Simulation summary

C in Fd-3m, (110) equi-biaxial tensile straining with free Poisson relaxation perpendicular to the plane | r2SCAN meta-GGA (remark: not checked against measurements) | theoretical strength σth under biaxial loading (first maximum of true stress vs. strain) 93.1 GPa | in-plane equibiaxial strain ΔL/L0 at the stress peak 16 % | ideal strength normalized by the biaxial modulus 0.073
low-density amorphous InGaZnO4 (5.24 g/cm³), O atom (bonded to 2 In, 1 Ga and 1 Zn; 3.03 Å from the defect) at interstitial H (charge +1; as a hydroxyl; nearest metals Ga at 2.3 Å, Zn at 2.6 Å, Zn at 2.8 Å, Ga at 3.3 Å and In at 3.5 Å) | HSE06 on r²SCAN geometries (remark: such values missed their lab check; a learned potential made the glass; the sign means little, as η is near 1) | ¹⁷O NMR quadrupolar coupling parameter C_Q 1.80 MHz
4H-SiC in P63mc, interstitial Si, net spin 1 μB at charge +1 and 0 μB at charge 0 | HSE06 hybrid DFT (remark: a lower state was found; one charge is never the lowest (negative U); such values missed their lab check) | Franck–Condon relaxation energy in charge state +1 after a vertical transition from charge state 0 0.42 eV | Huang–Rhys factor in charge state +1, starting from the geometry of charge state 0 6.3 | energy of the effective phonon mode at charge +1, 1D configuration coordinate for the +1/0 transition 58 meV | Franck–Condon relaxation energy in charge state 0 after a vertical transition from charge state +1 0.40 eV | Huang–Rhys factor in charge state 0, starting from the geometry of charge state +1 6.0 | energy of the effective phonon mode at charge 0, 1D configuration coordinate for the +1/0 transition 59 meV
single adatom of Mo on the W(110) substrate capped with one pseudomorphic Au layer | RPBE (remark: not checked against measurements; the added element's arrangement is assumed) | hopping barrier along the easiest diffusion direction 0.294 eV | Ea (exchange mechanism, adatom with surface atom) 0.282 eV
bare Cu(111) surface versus a methylated amorphous SiO2 surface used to model SiOCH, with 2.8 Si-CH3 and 1.4 OH per nm², initial uptake of triethylaluminium with no inhibitor, gas-phase precursor at a pressure of 10 Pa | transition-state theory on optB88-vdW//r²SCAN+rVV10 (no better than guessing on published processes) (remark: r2SCAN+rVV10 missed its lab check on sticking probabilities; first steps on ideal surfaces, not a film's selectivity; one patch of a glass that a learned potential made; the limits are for a further step that takes 1 s or no time; the slab may have a lower form; this approach missed its lab check on selectivity; uptake on Cu(111) may be too high) | lower limit of log_10[R_uptake(Cu(111))/R_uptake(SiOCH)] at 150 °C -1.9 | lower limit of log_10[R_uptake(Cu(111))/R_uptake(SiOCH)] at 250 °C -2.5 | lower limit of log_10[R_uptake(Cu(111))/R_uptake(SiOCH)] at 350 °C -2.9 | upper bound on log10 of the uptake-rate ratio, Cu(111) to SiOCH, at 150 °C 0.0 | upper bound on log10 of the uptake-rate ratio, Cu(111) to SiOCH, at 250 °C 0.0 | upper bound on log10 of the uptake-rate ratio, Cu(111) to SiOCH, at 350 °C 0.0
amorphous mixed oxide of indium, gallium and zinc in the atomic proportions 3:1:1, In atom (bonded to 5 O; 3.89 Å from the defect) at interstitial H (charge -1; as H on metal; nearest metals Ga at 1.6 Å, Ga at 2.1 Å, Ga at 3.1 Å, In at 3.2 Å and In at 3.2 Å) | r2SCAN meta-GGA (remark: not checked against measurements; a learned potential made the glass; usually not the lowest form at this charge; without the cell's charged background, about 0.2 eV higher per unit of positive charge; with the core hole its sign may differ) | In 1s binding energy shift in the initial-state approximation, relative to the In mean in the pristine film -0.02 eV | defect-induced initial-state shift in the In 1s binding energy of the same atom -0.19 eV
gas-phase dissociative electron attachment e⁻ + Mo(CO)5(CNMe) → Mo(CO)5 + CNMe⁻ (as loosely held pieces), CNMe: methyl isocyanide | r²SCAN-D4//ωB97X-D3(BJ) (remark: not checked against measurements) | Eth (thermochemical, 0 K) 2.01 eV
gaseous PO(OH)2, name: dihydroxooxophosphorus | binary-encounter-Bethe (BEB) theory on Hartree-Fock orbitals with an ωB97M-V threshold (remark: not checked against measurements) | σ_max (total electron-impact ionization) 7.16 Å² | electron energy at the peak of the ionisation cross section 94 eV
gas-phase EI fragmentation pathway WClBr + e⁻ → WCl + Br⁺ + 2e⁻ | r²SCAN-D4//ωB97X-D3(BJ) (remark: not checked against measurements; a ground state's spin is unsure) | Eth (thermochemical, 0 K) 15.76 eV
substitutional N at the O site in an amorphous ZrO2 stack between TiN(001) electrodes with 5.2 extra O/nm², interface #1, 2.0 Å from the electrode's outermost atomic layer, first shell of 1 Ti and 2 Zr, 8.6×10¹³/cm² | DFT (PBEsol) (remark: one site in one model; not checked against measurements) | defect formation energy at the electrode Fermi level, referenced to N2 and O2 molecules 3.57 eV
InP in F-43m, Si_In at the In core of the 30° Shockley partial dislocation, Burgers vector 1/6⟨112⟩, line along ⟨110⟩, glide plane (111), core structure: glide set, with its core atoms paired along the line, one defect per 16.7 Å of line | r2SCAN meta-GGA | nearest-neighbor distance of Si at the dislocation core, charge state +1 2.28 Å | Löwdin charge on Si at the dislocation core in charge state +1 0.27 e | separation between the most favourable binding site and the centre of the dislocation core in charge state +1 0.8 Å | excess Voronoi volume of its most stable site in the clean dislocation core, for charge state +1 5.0 %
the gas-phase dissociation VOF2⁻ → VF2 + O⁻ | ωB97M-V//ωB97X-D3(BJ) (remark: not checked against measurements; unsure, as CCSD(T) disagrees) | ΔE_diss(0 K) 6.37 eV
alpha-quartz SiO2 in P3_221, C substitutional on Si adjacent to a C substitutional on Si, charge +1, spin 1/2, about C1 symmetry, nucleus: Si with 4 O at 1.61 Å, 4.11 Å from the atom with the most spin | PBEsol on HSE06 geometries (remark: the isotropic part lacks core polarization) | isotropic ²⁹Si hyperfine parameter A_iso -1.58 MHz | ²⁹Si anisotropic hyperfine parameter b (with A∥ = a + 2b) -0.50 MHz
crystalline silicon (Fd-3m) with 7.7×10²⁰ cm⁻³ of aluminum impurities occupying 1.56% of the lattice sites, periodic dopants in the neutral charge state, lattice vectors of the r2SCAN-relaxed undoped host, spin-orbit effects omitted | r2SCAN meta-GGA (remark: not checked against measurements) | no. of itinerant holes per dopant atom 1
molybdenum interstitial in amorphous Ga2O3, q = +5, EF = Eg/2 above the VBM, average of the lowest-energy sites of all cells | r2SCAN meta-GGA (remark: not checked against measurements; a learned potential made the glass) | insertion energy relative to bulk Mo -1.42 eV | insertion energy relative to an isolated Mo atom -7.03 eV
AlAu in P2_1/m, Au_Al-V_Al pair, unit cell angle β = 92° | r2SCAN meta-GGA (remark: not checked against measurements) | association energy for Al vacancy and Au on Al's site (positive = bound) 0.10 eV
otherwise adsorbate-free GaN(10-10) surface, reaction CH3* → CH2* + H* (decomposition of an adsorbed fragment; the group's H moves to a surface N atom that is three or more bonds from its site, and its C atom bonds to a surface Ga atom that is two bonds from its site) at two bonded surface atoms (Ga-CH3 and N-H), lateral cell area of 1.32 nm² | rev-vdW-DF2//r²SCAN+rVV10 (remark: r2SCAN+rVV10 missed its lab check on barriers) | activation energy barrier (Ea) 2.24 eV | Ea,rev 2.13 eV
one V atom on free-standing monolayer 1H-NbS2 with one S vacancy in the upper face | rev-vdW-DF2 (remark: not checked against measurements) | out-of-plane diffusion barrier across the sheet from the top side, from the landing site 1.32 eV | activation energy for passing through the sheet from below, starting from the landing site 1.85 eV
HfSiO4 in I4_1/amd, O vacancy, charge +2, atom: O with 2 Si at 1.65 to 1.76 Å and 1 Hf at 2.29 Å, 4.2 Å from the defect | PBEsol ΔSCF on r²SCAN geometries (remark: such values missed their lab check) | O 1s core-level binding energy shift from the defect-free crystal 1.69 eV
amorphous HfO2 surface with an OH density of 6.7 nm⁻², reaction [C2H3O2]* + HfCl4 → Cl* + [C2H3O2]HfCl3* at a full inhibitor layer of acetic acid (bound by AcOH + OH* → C2H3O2* + H2O; 6.7 per nm²), less one molecule per cell,, 1.19 nm² surface unit cell, gas-phase pressure of 10 Pa | transition-state theory on rev-vdW-DF2//r²SCAN+rVV10 (remark: not checked against measurements; an unconfirmed saddle; in the adsorbed product the ligand only bridges to the surface; one patch of a glass that a learned potential made; the product can fall back, so it assumes a further step that takes 1 s; with estimated vibrations) | log10 of the net turnover frequency in s⁻¹ at 150 °C, neglecting competing reactions -3.6 | log10 of the net turnover frequency in s⁻¹ at 250 °C, neglecting competing reactions -3.4 | log10 of the net turnover frequency in s⁻¹ at 350 °C, neglecting competing reactions -5.0
α-Al2O3 in R-3c, K substitutional on Al, defect charge -2, K in a relaxed off-site position, scattering by free carriers excluded, 1e20 defects per cm³, mean over crystal directions | PBEsol (partly with r²SCAN force constants) + T-matrix and Boltzmann transport (remark: the same calculation in r2SCAN missed its lab check on dopants that give free carriers; the defect's scattering is probably a little low) | lattice thermal conductivity κL at 200 K 45.6 W/(m·K) | lattice thermal conductivity κL at 400 K 20.4 W/(m·K) | lattice thermal conductivity κL at 600 K 13.9 W/(m·K)
the gas-phase dissociative ionization e⁻ + tBu-dad → (CH3)3CNCHCHN + tBu⁺ + 2 e⁻, parent molecule: 1,4-di-tert-butyl-1,4-diazabutadiene | r²SCAN-D4//ωB97X-D3(BJ) | Eth (thermochemical, 0 K) 9.57 eV
amorphous In-Ga oxide (In:Ga = 1:2), O atom (neighbours Ga at 1.83 Å (which has 4 O), Ga at 1.87 Å (3 O), Ga at 1.92 Å (4 O); 3.03 Å from the defect) at an O vacancy (charge +1; the missing O was bonded to 2 In and 2 Ga; nearest metals Ga at 1.8 Å, In at 2.1 Å, In at 2.2 Å, Ga at 2.5 Å and Ga at 3.8 Å) | r2SCAN meta-GGA (remark: a learned potential made the glass; this form is never the stable one in HSE06) | s-like net spin within the atom's PAW radius 0.004 electrons | l = 1 projected spin population in the atom's PAW augmentation sphere 0.073 electrons
anatase TiO2 with 1 Ga for Ti and 1 Ta for Ti in 8 formula units, lowest arrangement found, stress-free | HSE06 on r²SCAN+rVV10 geometries (remark: the same calculation in r2SCAN+rVV10 missed its lab check; these methods wrongly put other TiO2 phases below rutile) | total energy referenced to the rutile polymorph -79.0 meV per formula unit